Simulation summary

In-Ga-Zn oxide (amorphous, 2:3:1 metal atomic ratio), Zn atom (bonded to 4 O; 2.77 Å from the defect) at interstitial H (charge -1; as a hydroxyl; nearest metals Ga at 2.3 Å, Zn at 2.5 Å, Zn at 2.8 Å, Ga at 2.9 Å and In at 2.9 Å)
functional: HSE06 on r²SCAN geometries
remark: such values missed their lab check; a learned potential made the glass; it may ionize in a larger cell; metals trap two of the electrons, and in HSE06 such forms are almost never as stable as charge +1
⁶⁷Zn C_Q: -17.3 MHz

non-crystalline In-Zn oxide of metal composition In:Zn = 1:3, Zn atom (bonded to 4 O at 1.94 to 2.15 Å), defect-free, quenched sample 7
functional: r²SCAN with semicore states
remark: such values missed their lab check; a learned potential made the glass; the sign means little, as η is near 1
⁶⁷Zn C_Q: -13.3 MHz

amorphous Ga-Zn oxide (Ga:Zn = 2:1), Zn atom (bonded to 5 O; 3.71 Å from the defect) at an O vacancy (charge 0; the missing O was bonded to 2 Ga and 1 Zn; nearest metals Ga at 1.4 Å, Ga at 1.6 Å, Zn at 2.4 Å, Ga at 3.1 Å and Ga at 3.3 Å)
functional: HSE06 on r²SCAN geometries
remark: such values missed their lab check; a learned potential made the glass
⁶⁷Zn C_Q: 22.8 MHz

non-crystalline Ga-Zn oxide of metal composition Ga:Zn = 1:5, Zn atom (bonded to 4 O; 3.88 Å from the defect) at interstitial H (charge -1; as a hydroxyl; nearest metals Zn at 2.4 Å, Zn at 2.4 Å, Zn at 2.5 Å, Ga at 2.6 Å and Zn at 2.8 Å)
functional: LAK on r²SCAN geometries
remark: such values missed their lab check; a learned potential made the glass; metals trap two of the electrons, and in HSE06 such forms are almost never as stable as charge +1
⁶⁷Zn C_Q: 18.9 MHz

In-Ga-Zn oxide (amorphous, 3:1:1 metal atomic ratio), Zn atom (bonded to 4 O at 1.82 to 2.00 Å), defect-free, quenched sample 6
functional: LAK on r²SCAN geometries
remark: such values missed their lab check; a learned potential made the glass
⁶⁷Zn C_Q: -26.2 MHz

non-crystalline In-Zn oxide of metal composition In:Zn = 1:5, Zn atom (bonded to 4 O; 3.50 Å from the defect) at interstitial H (charge +1; as a hydroxyl; nearest metals Zn at 2.4 Å, Zn at 2.4 Å, Zn at 2.5 Å, Zn at 2.6 Å and Zn at 2.7 Å)
functional: LAK on r²SCAN geometries
remark: such values missed their lab check; a learned potential made the glass; includes a lasting rearrangement of the glass
⁶⁷Zn C_Q: -7.3 MHz

amorphous In-Ga-Zn oxide (In:Ga:Zn = 1:2:1), Zn atom (bonded to 4 O; 3.88 Å from the defect) at an O vacancy (charge 0; the missing O was bonded to 2 Ga and 2 Zn; nearest metals Ga at 1.3 Å, Zn at 1.8 Å, Zn at 2.0 Å, Ga at 2.4 Å and Ga at 3.2 Å)
functional: LAK on r²SCAN geometries
remark: such values missed their lab check; a learned potential made the glass; includes a lasting rearrangement of the glass
⁶⁷Zn C_Q: 39.1 MHz

non-crystalline In-Zn oxide of metal composition In:Zn = 1:2, Zn atom (bonded to 4 O at 1.93 to 2.01 Å), defect-free, quenched sample 4
functional: LAK on r²SCAN geometries
remark: such values missed their lab check; a learned potential made the glass
⁶⁷Zn C_Q: -18.2 MHz

In-Ga-Zn oxide (amorphous, 5:1:3 metal atomic ratio), Zn atom (bonded to 4 O; 3.86 Å from the defect) at an O vacancy holding two H (charge 0; as two H on metals; the missing O was bonded to 2 In, 1 Ga and 1 Zn; nearest metals Zn at 2.1 Å, Ga at 2.1 Å, In at 2.2 Å, In at 2.3 Å and In at 3.4 Å)
functional: HSE06 on r²SCAN geometries
remark: such values missed their lab check; a learned potential made the glass
⁶⁷Zn C_Q: -24.4 MHz

non-crystalline In-Zn oxide of metal composition In:Zn = 1:1, Zn atom (bonded to 4 O; 3.84 Å from the defect) at an O vacancy with one H 3.6 Å away (charge -1; as H on metal; the missing O was bonded to 1 In and 3 Zn; the metals nearest to the vacant site are In at 2.0 Å, Zn at 2.1 Å, In at 2.4 Å, In at 2.6 Å and Zn at 3.1 Å)
functional: LAK on r²SCAN geometries
remark: such values missed their lab check; a learned potential made the glass; it may ionize in a larger cell; metals trap two of the electrons, and in HSE06 such forms are almost never as stable as charge +1
⁶⁷Zn C_Q: 19.5 MHz

In-Ga-Zn oxide (amorphous, 4:1:1 metal atomic ratio), Zn atom (bonded to 5 O at 1.97 to 2.16 Å), defect-free, quenched sample 5
functional: LAK on r²SCAN geometries
remark: such values missed their lab check; a learned potential made the glass; the sign means little, as η is near 1
⁶⁷Zn C_Q: -18.8 MHz

In-Ga-Zn oxide (amorphous, 1:3:6 metal atomic ratio), Zn atom (bonded to 4 O at 1.92 to 2.04 Å), defect-free, quenched sample 8
functional: LAK on r²SCAN geometries
remark: such values missed their lab check; a learned potential made the glass
⁶⁷Zn C_Q: -17.6 MHz

amorphous In-Ga-Zn oxide (In:Ga:Zn = 2:1:3), Zn atom (bonded to 4 O; 3.72 Å from the defect) (the higher in coupling of 2 such) at an O vacancy (charge +2; the missing O was bonded to 2 In and 2 Zn; nearest metals In at 2.3 Å, In at 2.6 Å, Zn at 2.7 Å, Zn at 3.0 Å and Zn at 3.1 Å)
functional: HSE06 on r²SCAN geometries
remark: such values missed their lab check; a learned potential made the glass
⁶⁷Zn C_Q: 28.8 MHz

In-Ga-Zn oxide (amorphous, 1:3:2 metal atomic ratio), Zn atom (bonded to 4 O; 2.36 Å from the defect) at an O vacancy with one H 3.8 Å away (charge -1; as H on metal; the missing O was bonded to 3 Ga; the metals nearest to the vacant site are Ga at 1.4 Å, In at 2.1 Å, Zn at 2.4 Å, Ga at 3.3 Å and Ga at 3.4 Å)
functional: LAK on r²SCAN geometries
remark: such values missed their lab check; a learned potential made the glass; metals trap two of the electrons, and in HSE06 such forms are almost never as stable as charge +1
⁶⁷Zn C_Q: -18.5 MHz

non-crystalline In-Zn oxide of metal composition In:Zn = 2:1, Zn atom (bonded to 5 O; to 4 O without the defect; 3.79 Å from the defect) at interstitial H (charge +1; as a hydroxyl; nearest metals Zn at 2.4 Å, In at 2.6 Å, In at 2.7 Å, In at 2.7 Å and Zn at 3.0 Å)
functional: DFT (r2SCAN)
remark: such values missed their lab check; a learned potential made the glass; includes a lasting rearrangement of the glass
⁶⁷Zn C_Q: 19.7 MHz
EFG asymmetry parameter η: 0.47

low-density a-InGaZnO4 (ρ = 5.53 g/cm³), Zn atom (bonded to 5 O; 2.53 Å from the defect) at interstitial H (charge +1; as a hydroxyl; nearest metals Ga at 2.3 Å, Zn at 2.4 Å, Zn at 2.5 Å, Zn at 2.5 Å and Ga at 2.9 Å)
functional: HSE06 on r²SCAN geometries
remark: such values missed their lab check; a learned potential made the glass
⁶⁷Zn C_Q: -21.6 MHz